Calculated properties

When ordered Sn$_{0.25}$Ge$_{0.25}$Si$_{0.5}$O$_{2}$ (Pm) (uniaxial ε_[001] = +2.4%, ε$_{⊥}$ = 0) is calculated with rigid-ion Morse (force field), the elastic strain energy is 7.276 meV atom⁻¹ and the uniaxial stress (+ tensile, − compressive) is 10.03 GPa.
We ran MACE-MPA-0 (machine-learned potential) on Pt$_{4}$TiSi$_{3}$ (Pm) (-0.8% equibiaxial strain in (010)) and found that its elastic strain energy is 0.498 meV atom⁻¹ and its average in-plane stress (tensile positive) is -0.640 GPa.
We ran LDA on a sheet of MoWTe4 (+0.75% biaxial strain in its plane) and found that its elastic strain energy is 1.316 meV atom⁻¹ and its mean normal membrane stress (tension positive) is 0.848 N/m.
We ran LDA on B3N2P (Imm2) (-0.8% uniaxial strain along [100]) and found that its elastic strain energy is 0.918 meV atom⁻¹ and its uniaxial stress (+ tensile, − compressive) is -4.763 GPa.
When CdZnO2 (P3m1) (+1.5% uniaxial strain along [0001]) is calculated with PET-OMat-S (machine-learned potential), the elastic strain energy is 1.107 meV atom⁻¹ and the uniaxial stress (+ tensile, − compressive) is 1.680 GPa.
When Sn4S7Se (R3m) (-2.4% biaxial strain in the (10-10) plane) is calculated with PET-MAD-S 1.6 (machine-learned potential), the elastic strain energy is 8.785 meV atom⁻¹ and the average in-plane stress (tensile positive) is -2.521 GPa.
When LiBiS2 (P4/mmm) (+1.5% biaxial strain in the (001) plane) is calculated with PBEsol, the elastic strain energy is 4.576 meV atom⁻¹ and the average in-plane stress (tensile positive) is 2.217 GPa.
We ran PBE on sinoite (Si$_{2}$N$_{2}$O) (+2% uniaxial strain parallel to [010]) and found that its elastic strain energy is 3.226 meV atom⁻¹ and its uniaxial stress (+ tensile, − compressive) is 4.461 GPa.
When wurtzite ZnTe (P63mc) (+3% biaxial strain in the (0001) plane) is calculated with PBE+D3(BJ), the elastic strain energy is 13.68 meV atom⁻¹ and the average in-plane stress (tensile positive) is 2.857 GPa.
We ran SevenNet-0 (machine-learned potential) on ordered SnGe$_{0.5}$Si$_{1.5}$N$_{4}$ (Pm) (uniaxial ε_[001] = -3.6%, ε$_{⊥}$ = 0) and found that its elastic strain energy is 12.51 meV atom⁻¹ and its uniaxial stress (+ tensile, − compressive) is -8.275 GPa.
We ran PET-MAD-S 1.6 (machine-learned potential) on ordered Ta$_{0.5}$Nb$_{0.5}$W (P2/m) (-1% uniaxial strain parallel to [100]) and found that its elastic strain energy is 1.117 meV atom⁻¹ and its uniaxial stress (+ tensile, − compressive) is -2.152 GPa.
We ran LDA on SbSBr (Pnma) (+2.4% equibiaxial strain in (100)) and found that its elastic strain energy is 5.126 meV atom⁻¹ and its average in-plane stress (tensile positive) is 1.277 GPa.
When InAgTe$_{2}$ (P-42$_{1}$m) (+4.5% equibiaxial strain in (100)) is calculated with r2SCAN, the elastic strain energy is 18.23 meV atom⁻¹ and the average in-plane stress (tensile positive) is 2.062 GPa.
When Mn$_{4}$Ni$_{3}$Pd (Im-3m) (+3% biaxial strain parallel to (111), zero out-of-plane strain) is calculated with SevenNet-0 (machine-learned potential), the elastic strain energy is 24.57 meV atom⁻¹ and the average in-plane stress (tensile positive) is 9.097 GPa.
When perovskite KTaO$_{3}$ (-3% biaxial strain parallel to (001), zero out-of-plane strain) is calculated with PBE, the elastic strain energy is 41.28 meV atom⁻¹ and the average in-plane stress (tensile positive) is -17.86 GPa.
We ran PBE on Sc2In3Al3N8 (Cmm2) (+1.5% shear strain between [100] and [001]) and found that its elastic strain energy is 0.798 meV atom⁻¹ and its tangential stress is 1.267 GPa.
We ran rigid-ion Morse (force field) on BaSrTi2O6 (Cm) (-3% biaxial strain in the (001) plane) (remark: doubtful) and found that its elastic strain energy is 17.97 meV atom⁻¹ and its average in-plane stress (tensile positive) is -8.122 GPa.
We ran PET-OMat-S+D3(BJ) (machine-learned potential) on ordered W$_{0.5}$Mo$_{0.5}$S$_{1.5}$Se$_{0.5}$ (P3m1) (-1.5% uniaxial strain parallel to [0001]) and found that its elastic strain energy is 0.784 meV atom⁻¹ and its uniaxial stress (+ tensile, − compressive) is -0.971 GPa.
We ran MACE-MPA-0 (machine-learned potential) on ordered Zr$_{0.5}$Ti$_{0.5}$WSi$_{2}$ (Pm) (+4.5% [010]/[001] shear strain) (remark: doubtful: it relaxed to a cell whose proportions differ from the given one's by over 8%) and found that its elastic strain energy is 9.716 meV atom⁻¹ and its tangential stress is 4.684 GPa.
We ran PBEsol on Ba$_{3}$B$_{6}$Ge$_{2}$O$_{16}$ (P-1) (-1% equibiaxial strain in (001)) and found that its elastic strain energy is 1.350 meV atom⁻¹ and its average in-plane stress (tensile positive) is -1.744 GPa.
When PtPdSi (F-43m) (+3% biaxial strain parallel to (001), zero out-of-plane strain) is calculated with PBEsol (remark: doubtful), the elastic strain energy is 31.35 meV atom⁻¹.
We ran rev-vdW-DF2 on SnGeSTe (R3m) (-1.2% biaxial strain in the (0001) plane) and found that its elastic strain energy is 1.883 meV atom⁻¹ and its average in-plane stress (tensile positive) is -0.934 GPa.
When a sheet of SnPtSe4 (+2% biaxial strain in its plane) is calculated with optB88-vdW, the elastic strain energy is 8.379 meV atom⁻¹ and the mean normal membrane stress (tension positive) is 1.532 N/m.
When SiO$_{2}$ (P6$_{5}$22) (+0.75% uniaxial strain parallel to [0001]) is calculated with non-SCC DFTB (tight binding), the elastic strain energy is 0.275 meV atom⁻¹ and the uniaxial stress (+ tensile, − compressive) is 0.693 GPa.
We ran PET-OMat-S (machine-learned potential) on Ba2TiRuO6 (P4/mmm) (-1% biaxial strain in the (001) plane) and found that its elastic strain energy is 2.508 meV atom⁻¹ and its average in-plane stress (tensile positive) is -3.144 GPa.
We ran PBE on ordered Sn$_{0.5}$Ge$_{0.5}$ (Pmma) (+0.75% [100]/[010] shear strain) and found that its elastic strain energy is 0.105 meV atom⁻¹ and its tangential stress is 0.149 GPa.
When ordered Sn$_{1.5}$Ge$_{0.5}$SiN$_{4}$ (C2) (+1.6% uniaxial strain parallel to [010]) is calculated with PET-OMAD-S (machine-learned potential), the elastic strain energy is 1.222 meV atom⁻¹ and the uniaxial stress (+ tensile, − compressive) is 1.902 GPa.
We ran MACE-MPA-0 (machine-learned potential) on IrNiSi$_{2}$ (Pmn2$_{1}$) (+1.5% [100]/[001] shear strain) and found that its elastic strain energy is 1.150 meV atom⁻¹ and its tangential stress is 1.824 GPa.
When AlH$_{3}$ (R-3c) (-2.4% biaxial strain parallel to (0001), zero out-of-plane strain) is calculated with MACE-MPA-0 (machine-learned potential), the elastic strain energy is 2.939 meV atom⁻¹ and the average in-plane stress (tensile positive) is -2.358 GPa.
When CrFeO$_{3}$ (R-3) (-1.2% uniaxial strain parallel to [0001]) is calculated with rigid-ion Morse (force field), the elastic strain energy is 1.103 meV atom⁻¹ and the uniaxial stress (+ tensile, − compressive) is -3.009 GPa.
When Cu2ZnSnO4 (P-3m1) (-1% biaxial strain in the (0001) plane) is calculated with SevenNet-0 (machine-learned potential), the elastic strain energy is 1.048 meV atom⁻¹ and the average in-plane stress (tensile positive) is -1.226 GPa.
When ordered In$_{1.5}$Ga$_{0.5}$O$_{3}$ (R3) (-1.5% equibiaxial strain in (0001)) is calculated with PET-OMat-S (machine-learned potential), the elastic strain energy is 5.403 meV atom⁻¹ and the average in-plane stress (tensile positive) is -4.793 GPa.